First-principles data

Calculations on ordered YTa0.5Nb0.5Si in P-4m2, #115 with OFR2 yield an average DOS within approximately ±0.2 eV of the Fermi level of 0.994 states/eV per atom.

With mBEEF, we obtain for Hf2Mn3Ga in R-3m, #166 (under biaxial strain of +1% in the (0001) plane, other dimensions fixed) an average DOS within approximately ±0.2 eV of the Fermi level of 0.844 states/eV per atom, a strain-induced change in total energy of 3.051 meV atom⁻¹ and an average in-plane normal stress (+ tensile, − compressive) of 4.651 GPa.

With PBEsol, we obtain for MgNi2In in P6_3/mmc, #194 an average DOS within approximately ±0.2 eV of the Fermi level of 0.608 states/eV per atom, a Hill-averaged shear modulus G_H of 47.70 GPa, a VRH Young's modulus of 125.7 GPa, a C11 of 181.3 GPa, a C12 of 78.28 GPa and a C13 of 64.88 GPa.

With OFR2, we obtain for TiPdCuIn in F-43m, #216 an average DOS within approximately ±0.2 eV of the Fermi level of 0.508 states/eV per atom and an average Fermi velocity of 3.459 10⁵ m/s.

With r²SCAN+D3(BJ), we obtain for EuGe2-type BaSi2 (at 1 GPa) an average DOS within approximately ±0.2 eV of the Fermi level of 0.313 states/eV per atom and an average Fermi velocity of 5.853 10⁵ m/s.

Calculations on WRu3Si4 in R3, #146 ([11-20]–[1-100] shear strain: +1.5%) with HSE06 yield an average DOS within approximately ±0.2 eV of the Fermi level of 0.325 states/eV per atom, a strain-induced change in total energy of 1.277 meV atom⁻¹ and a shear stress of 2.046 GPa.

Calculations on Zr2V3Ir in R-3m, #166 with r2SCAN yield an average DOS within approximately ±0.2 eV of the Fermi level of 0.535 states/eV per atom.

With TM, we obtain for L12 TiAl3 ([110]–[001] shear strain: +3%) an average DOS within approximately ±0.2 eV of the Fermi level of 0.580 states/eV per atom, an average Fermi velocity of 5.158 10⁵ m/s, a strain-induced change in total energy of 4.109 meV atom⁻¹ and a shear stress of 2.829 GPa.

Calculations on Hf3MnP4 in P3m1, #156 with r2SCAN yield an average DOS within approximately ±0.2 eV of the Fermi level of 0.349 states/eV per atom.

With WC, we obtain for Hf2NbC3 in P-3m1, #164 an average DOS within approximately ±0.2 eV of the Fermi level of 0.270 states/eV per atom.

With rMS-RPBEl, we obtain for MnCoTe in F-43m, #216 (uniaxial strain ε = -3% along [111]) an average DOS within approximately ±0.2 eV of the Fermi level of 0.409 states/eV per atom, an average Fermi velocity of 4.759 10⁵ m/s, a spin polarization near the Fermi level of 99.07 %, a maximum site-projected spin moment of 3.703 μB, a strain-induced change in total energy of 7.245 meV atom⁻¹ and a σ_uniaxial (tensile > 0) of -4.292 GPa.

With r2SCAN, we obtain for FeB-type ZrSi an average DOS within approximately ±0.2 eV of the Fermi level of 0.241 states/eV per atom.

With PBEsol, we obtain for Ta3W2Mo in P4/mmm an average DOS within approximately ±0.2 eV of the Fermi level of 0.699 states/eV per atom, a Hill-averaged shear modulus G_H of 78.11 GPa, a VRH Young's modulus of 212.8 GPa, a C11 of 392.4 GPa, a C12 of 189.2 GPa and a C13 of 189.5 GPa.

With LDA (VWN), we obtain for Ti2Pb in Cmcm, #63 an average DOS within approximately ±0.2 eV of the Fermi level of 1.248 states/eV per atom.

With PBEsol+SOC, we obtain for PtNi3 in R-3m, #166 an average DOS within approximately ±0.2 eV of the Fermi level of 1.671 states/eV per atom, a maximum site-projected spin moment of 0.701 μB and a maximum absolute local orbital moment of 0.064 μB.

With HISS, we obtain for Mo3Ni in Pm-3n (on the lattice of Ta3Ni) (remark: doubtful: the cells may be in different spin or electronic states, so their differences needn't come from the stated change) an average DOS within approximately ±0.2 eV of the Fermi level of 0.757 states/eV per atom.